BaRuAs in P4/nmm, No. 129
functional: BEEF-vdW
DOS near EF (about ±0.4 eV): 0.657 states/eV per atom

AgC2N3 in Pnma, As substituting for C (site 2 of 2), 1 in 16
functional: DD-PBE0
calculated energy gap between occupied and unoccupied states: 2.439 eV
net spin magnetic moment per cell: 1 Bohr magnetons
maximum local spin moment: 0.532 Bohr magnetons

Sr2FeO3 (0 1 0) in Immm, No. 71, t_film = 7.6 Å
functional: r²SCAN
VBM depth below vacuum: 2.2 eV

Zn2In2S5 in R3m, sheet, 1 layer
functional: r2SCAN+D3(BJ)
enthalpy of formation: -0.8 eV atom⁻¹

Sc2ZrO (1 0 0) in Cmmm, No. 65, t_film = 7.2 Å
functional: HSE06
remark: doubtful: it includes the strain energy of another functional's geometry
surface energy σ: 1.3 J/m^2

La5Ni2Sb in Fmmm, No. 69, Sn_{Sb} defect, substituted fraction x = 1/4
functional: SOGGA
remark: doubtful: it includes the strain energy of another functional's geometry
substitutional energy: 0.6 eV

Pd3S8 in R-3, No. 148, neutral H_{i} defect, S-rich limit, 33-atom supercell
functional: BEEF-vdW
remark: doubtful: it includes the strain energy of another functional's geometry
E_form: 0.5 eV

N2SI2 in P21/c, No. 14
functional: HSE06+D3(BJ)
calculated minimum direct energy gap: 2.741 eV

AlTaO4 in P2/c
functional: PBEsol
calculated energy gap: 3.6 eV

YNi2Zn3 in P6/mmm, No. 191, Hf_{Y} defect, substituted fraction x = 1/6
functional: r²SCAN
unit-cell edge length a: 5.047 Å
unit-cell parameter c: 4.033 Å
mean distance between the dopant and its 18 nearest neighbours: 3.082 Å
change in average atomic volume: -1.406 %

MgTiIrAl in F-43m, (110) surface, 8.8 Å film
functional: PET-OMAD-S (machine-learned potential)
surface energy σ: 1.6 J/m^2

Sr2SnO4 in Fddd, No. 70
functional: r²SCAN
G_VRH: 29.40 GPa
Young's modulus E in the Hill approximation: 78.38 GPa
polycrystalline Poisson's ratio ν (Hill average): 0.333
isotropic aggregate VP: 4.941 km s⁻¹
transverse elastic wave velocity in the polycrystal: 2.473 km s⁻¹
Debye temperature ΘD from the average sound velocity: 317.1 K

Rh2AsBi in P21/c, (010) surface, 9.8 Å film
functional: HSE06
remark: doubtful: it includes the strain energy of another functional's geometry
surface energy σ: 0.8 J/m^2

CaCu2Zn2 (1 0 0) in I4/mmm, No. 139, t_film = 6.2 Å
functional: r²SCAN
WF: 3.6 eV

Co2PtCu4Al3 in P3m1, No. 156, neutral Cu_{Co} defect (11-fold site), 30-atom cell, chemical potentials of the pure elements
functional: optB88-vdW
remark: doubtful: it includes the strain energy of another functional's geometry
E_form: -0.5 eV

Rh3Cu4 (1 1 0) in I4/mmm, No. 139, t_film = 5.7 Å
functional: r²SCAN
WF: 4.9 eV

Na2HfI6 in R-3, No. 148, 2D sheet, 3 layers thick
functional: mBEEF
conduction band minimum below the vacuum level: 4.3 eV

Sc2RuCo (1 1 0) in P4/mmm, No. 123, t_film = 8.8 Å
functional: HSE06
DOS near EF (about ±0.2 eV): 0.670 states/eV per atom

K3CrH6 (1 1 0) in Fm-3m, No. 225, t_film = 5.9 Å
functional: r2SCAN+rVV10
conduction band minimum below the vacuum level: 1.1 eV

InTaO4 in Cmmm, (100) surface, 16.9 Å film
functional: r²SCAN
surface energy σ: 2.4 J/m^2

In7P2Sb5 in Cm, neutral In-on-Sb antisite (site 4 of 5), 42-atom cell, from the pure elements
functional: optB86b-vdW
remark: doubtful: it includes the strain energy of another functional's geometry
E_form: 1.3 eV

SrZrO3 (0 1 0) in C2/c, No. 15, t_film = 10.0 Å
functional: MS-B86bl
remark: doubtful: it includes the strain energy of another functional's geometry
surface energy σ: 1.0 J/m^2

MgInSnBi, thin film exposing the (110) face, slab thickness of about 7 Å, surface indexed in the ordered cell
functional: r²SCAN
DOS near EF (about ±0.2 eV): 0.532 states/eV per atom

Y2Fe3Al (10-10) in P63/mmc, No. 194, t_film = 8.9 Å
functional: r²SCAN
WF: 2.9 eV

Ba4PdCuZn2 in P-6m2, No. 187, Ga_{Zn} defect (next to 3 Pd), substituted fraction x = 1/8
functional: r²SCAN
unit-cell edge length a: 4.528 Å
unit-cell parameter c: 17.19 Å
mean distance between the dopant and its 3 nearest neighbours: 2.598 Å
change in average atomic volume: 0.285 %

CaTaNO2 in Pmc21
functional: r²SCAN
volume per atom: 13 Å3/atom

MgMoN2 in P63/mmc, Be substituting for Mg, 1 in 8
functional: r²SCAN
unit-cell edge length a: 2.901 Å
unit-cell parameter c: 10.47 Å
mean distance between the dopant and its 6 nearest neighbours: 2.145 Å
change in average atomic volume: -1.058 %

Be3Mn4Si3O12Se in P-43n, No. 218
functional: HSE06
remark: not the ground state
incompressibility: 123 GPa

TiGeO4 in I41/a
functional: MACE-MPA-0 (machine-learned potential)
G_VRH: 43.19 GPa
Young's modulus E in the Hill approximation: 119.6 GPa
c11: 419.8 GPa
c12: 150.1 GPa
c13: 105.8 GPa
c33: 172.0 GPa

Sc4GaC2Bi in P-6m2, No. 187
functional: BEEF-vdW
calculated energy gap: 0.0 eV

Nb4Cr3 in P6/mmm, No. 191
functional: PET-OMat-S (machine-learned potential)
enthalpy of formation: 0.0 eV atom⁻¹

HfNbMnCo (1 1 0) in F-43m, No. 216, t_film = 8.7 Å
functional: r²SCAN
calculated energy gap: 0.0 eV